Computed values

Compound	Symmetry	Case	Theory	Remark	Result
AgCu2AuSn2	I4mm	(100) surface, 4.1 Å film	DFT (PBEsol)	-	electron work function 4.3 eV
TaMoS4	P-6m2	In substituting for Mo, 1 in 4	PBE+D3(BJ)	-	unit-cell parameter a 3.297 Å; unit cell dimension c 11.95 Å; avg. dopant–NN distance (6 neighbors) 2.574 Å; change in cell volume per atom 3.911 %
PbIn	R-3m	(11-20) face, 10.5 Å film	DFT (PBE)	-	⟨d_NN⟩ 3.326 Å; distance between the top and bottom atomic planes of the slab 8.440 Å; minimum interatomic distance 3.298 Å
SnPb2S2Se	P3m1	(11-20) face, 4.3 Å film	DFT (PBE)	-	surface formation energy 0.1 J/m^2
ordered W0.25Mo0.75N	P-6m2	-	r2SCAN meta-GGA	-	mean density of states in a window of roughly ±0.4 eV centred on E_F 0.382 states/eV per atom
CuCdS2	P3m1	(11-20) face, 5.7 Å film	MACE-MPA-0 (machine-learned potential)	-	surface formation energy 0.3 J/m^2
GaZnPS	R3m	(11-20) face, 3.8 Å film	DFT (PBE)	-	ionisation energy 5.8 eV
Bi3ScO4Se2	Amm2	-	DFT (PBEsol)	-	average electron effective mass 0.55 mₑ
theta-CuAl2	I4/mcm	(101) face, 3.8 Å film	DFT (PBE)	-	electron work function 4.4 eV
ordered Hf0.5Ti0.5O2	P2_1	neutral Ti-on-Hf antisite, 24-atom cell	DFT (PBEsol)	-	mean outward NN displacement Δr around the defect -0.061 Å; largest host-atom relaxation distance 0.136 Å
KCsSBr3I3	R3m	-	SevenNet-l3i5+D3(BJ) (machine-learned potential)	doubtful: the cell and its end members may not have kept one structure	formation energy referenced to the R3m phases of K2SBr3I3 and Cs2SBr3I3 5.270 meV/atom
Y3SeS2	Immm	-	DFT (PBEsol)	-	cell volume per atom 21 Å^3/atom